First-principles data

| Formula | Case | Method | Remark | ¹⁷O quadrupole coupling constant (C_Q) [MHz] |
|---|---|---|---|---|
| amorphous InGaZnO4 of low density (5.24 g/cm³) | O atom (bonded to 3 In and 1 Ga; 3.60 Å from the defect) at interstitial H (charge -1; as a hydroxyl; nearest metals Zn at 2.4 Å, In at 2.7 Å, Zn at 2.8 Å, In at 2.9 Å and In at 2.9 Å) | HSE06 on r²SCAN geometries | such values missed their lab check; a learned potential made the glass; it may ionize in a larger cell; metals trap two of the electrons, and in HSE06 such forms are almost never as stable as charge +1 | -2.59 |